the Ni/CdS(0001) interface was studied in r²SCAN, where its interfacial energy equals 0.82 J m-2.
the Ru/c-BN(001) interface was studied in r²SCAN, where its interfacial energy equals 4.90 J m-2.
Within r²SCAN, the ZrCr2/AlSb(110) interface is found to have an interfacial energy of 0.45 J m-2.
Within r²SCAN, VIr3 on Si(111) is found to have an interfacial energy of -0.82 J m-2.